Calculated properties

Calculations on strontium chlorapatite (Sr5(PO4)3Cl) with r2SCAN+U ΔSCF yield a Stokes shift ΔS of Eu²⁺ of 0.28 eV.